Calculated properties

| Crystal | Space group | Case | Method | Electron affinity [eV] |
|---|---|---|---|---|
| MgZnO<sub>2</sub>(11-20) slab | R3m | d<sub>slab</sub> = 8.2 Å | PBE | 3.64 |